Simulation summary

| compound | space group | system | functional | result |
|---|---|---|---|---|
| MgNaRbSb | P4/nmm | - | r2SCAN | formation energy -0.5 eV/atom |
| perovskite FeYO3 | - | (120) surface plane | r²SCAN+U | surface energy 1.5 J/m2 |